AlB$_4$P$_3$As$_2$ in R3m, pressurized to 3 GPa; GGA-PBEsol; lowest optical phonon at the zone centre (negative if imaginary) 79.99 cm⁻¹
WO$_3$ in Pm$\bar{3}$m, strained +2.25% in shear between [001] and [110]; GGA-PBEsol; lowest optical phonon at the zone centre (negative if imaginary) -257.0 cm⁻¹
CaCdO2 in R-3m; DFT-LDA; elastic constant C13 93.26 GPa; elastic constant C33 210.7 GPa; elastic constant C44 54.72 GPa; Poisson's ratio (Hill average) 0.309; longitudinal speed of sound in a polycrystal 6.098 km/s; transverse speed of sound in a polycrystal 3.207 km/s
PbCdSnS3 in P3m1; HSE06 hybrid DFT; energy of formation -0.51 eV per atom
BaSrGa2Al2 in P4mm; GGA-PBEsol; volume 25.6 Å³ per atom
BAlIn$_2$N$_3$P in Amm2; PET-OMat-S (machine-learned potential); bulk modulus 133 GPa
Ir4Cd4AlB in C2/m; HSE06 hybrid DFT; density of states within about 0.2 eV of the Fermi level 0.286 states/eV per atom
AuPdSn in F$\bar{4}$3m; N12; theoretical band gap 0.00 eV
GaB$_4$N$_3$P$_2$ in Imm2; vdW-DF-cx; volume 9.4 Å³ per atom
BaCa2SeO6 in R-3, +2% biaxial strain in the (0001) plane; GGA-PBEsol; volume 14.5 Å³ per atom
CdHg2SeTe2 in I-4m2; r2SCAN meta-GGA (remark: without LO-TO splitting); top optical phonon 155 cm⁻¹
MgCdSn$_2$As$_4$ in I$\bar{4}$; PET-OMat-S (machine-learned potential); energy of formation -0.21 eV per atom